DFT results

WS2 [P-6m2]; r2SCAN+rVV10; electron effective mass in the ab plane 0.62 m_e; electron effective mass along the c axis 0.72 m_e
Cs3Ba(PO4)2 [C2/m]; DFT-r2SCAN; me* at 5° from [101] 0.67 m_e; me* at 10° from [10−1] 6.0 m_e; b-axis electron effective mass 9.5 m_e
CuScSe2 [C2/m]; DFT-r2SCAN; electron effective mass me* at 2° from c 0.58 m_e; b-axis electron effective mass 1.1 m_e; electron eff. mass (2° off the (100) normal) 3.8 m_e
Bi2NiO6 [P42/mnm]; r2SCAN+U; electron effective mass in the ab plane 0.54 m_e; electron effective mass along the c axis 0.34 m_e
Rb3Tm2PuS6 [C2/m]; r2SCAN+rVV10; electron effective mass in a direction tilted 7 degrees from the a axis 9.2 m_e; b-axis electron effective mass 15 m_e
RbKTcBr6 [P-31c]; r2SCAN+rVV10; electron effective mass in the ab plane 18 m_e; electron effective mass along the c axis 17 m_e
LaWO4F [C2/m]; DFT-r2SCAN; electron effective mass in a direction tilted 9 degrees from the a axis 1.3 m_e; b-axis electron effective mass 1.5 m_e; electron effective mass at 9° from the normal to the ab plane 1.9 m_e
Ba5SrLa2Fe4O15 [Cc]; r2SCAN+U; electron effective mass me* at 4° from c 9.8 m_e; electron eff. mass (4° off the (100) normal) 15 m_e